{"formula": "InAlS3", "sg": "R3m, #160", "case": "+2.25% biaxial strain in the (0001) plane, other dimensions held", "xc": "HSE06+D3(BJ)", "calculated electronic band gap [eV]": 2.63}
{"formula": "TlSrFCl2", "sg": "P21/m", "case": "on the lattice of TlCdFCl2", "xc": "HSE06", "calculated electronic band gap [eV]": 5.17}
{"formula": "spinel Mg2GeO4", "case": "at 9 GPa", "xc": "HSE06@PBE", "calculated electronic band gap [eV]": 5.53, "measured": "Mg2GeO4 (spinel, Fd-3m): optical gap = 5.1 eV (film, spectroscopic ellipsometry)"}
{"formula": "Ba2LaZrO6", "sg": "C2/m, #12", "case": "at 4 GPa", "xc": "r2SCAN+SOC", "calculated electronic band gap [eV]": 0.00}